Calculated properties

r2SCAN with spin–orbit coupling gives calcium orthostannate (space group Imma) a spin splitting ΔE<sub>VB</sub> of 0.00 meV, a valence-band linear Rashba/Dresselhaus spin-splitting coefficient of 0.00 eV Å, a SOC-induced conduction-band spin splitting of 0.00 meV and a conduction-band spin-splitting coefficient α of 0.00 eV Å.

r2SCAN with spin–orbit coupling predicts that LiLa4AgO8 (space group Cmmm) has a spin splitting ΔE<sub>VB</sub> of 0.00 meV, a valence-band linear Rashba/Dresselhaus spin-splitting coefficient of 0.00 eV Å, a SOC-induced conduction-band spin splitting of 0.00 meV and a conduction-band spin-splitting coefficient α of 0.00 eV Å.

r2SCAN with spin–orbit coupling predicts that Cs<sub>2</sub>Sn<sub>2</sub>Se<sub>2</sub>S (space group C2/m) has a spin splitting ΔE<sub>VB</sub> of 0.00 meV, a valence-band linear Rashba/Dresselhaus spin-splitting coefficient of 0.00 eV Å, a SOC-induced conduction-band spin splitting of 0.00 meV and a conduction-band spin-splitting coefficient α of 0.00 eV Å.

r2SCAN with spin–orbit coupling gives BaGeSe<sub>3</sub> (space group P2<sub>1</sub>/c) a spin splitting ΔE<sub>VB</sub> of 0.00 meV, a valence-band linear Rashba/Dresselhaus spin-splitting coefficient of 0.00 eV Å, a SOC-induced conduction-band spin splitting of 0.00 meV and a conduction-band spin-splitting coefficient α of 0.00 eV Å.

r2SCAN with spin–orbit coupling gives Ba4CaCl10 (space group R-3m) a spin splitting ΔE<sub>VB</sub> of 0.00 meV, a valence-band linear Rashba/Dresselhaus spin-splitting coefficient of 0.00 eV Å, a SOC-induced conduction-band spin splitting of 0.00 meV and a conduction-band spin-splitting coefficient α of 0.00 eV Å.

r2SCAN with spin–orbit coupling predicts that C<sub>4</sub>H<sub>3</sub>NO<sub>3</sub> (space group P2<sub>1</sub>/c) has a spin splitting ΔE<sub>VB</sub> of 0.00 meV, a valence-band linear Rashba/Dresselhaus spin-splitting coefficient of 0.00 eV Å, a SOC-induced conduction-band spin splitting of 0.00 meV and a conduction-band spin-splitting coefficient α of 0.00 eV Å.

r2SCAN with spin–orbit coupling gives C<sub>7</sub>H<sub>8</sub>N<sub>2</sub>O<sub>4</sub>S (space group P-1) a spin splitting ΔE<sub>VB</sub> of 0.00 meV, a valence-band linear Rashba/Dresselhaus spin-splitting coefficient of 0.00 eV Å, a SOC-induced conduction-band spin splitting of 0.00 meV and a conduction-band spin-splitting coefficient α of 0.00 eV Å.

r2SCAN with spin–orbit coupling gives C<sub>3</sub>H<sub>2</sub>N<sub>2</sub>O<sub>3</sub> (space group P2<sub>1</sub>/c) a spin splitting ΔE<sub>VB</sub> of 0.00 meV, a valence-band linear Rashba/Dresselhaus spin-splitting coefficient of 0.00 eV Å, a SOC-induced conduction-band spin splitting of 0.00 meV and a conduction-band spin-splitting coefficient α of 0.00 eV Å.